r2SCAN+rVV10 predicts that CaSbO2I (space group P2_1/m, no. 11) has a shear modulus of 18 GPa and a Young's modulus of 48 GPa. DFT (r2SCAN) predicts that the (110) face of BeAl2SiN4 (space group I-42m, no. 121) has a surface energy of 2.55 J/m².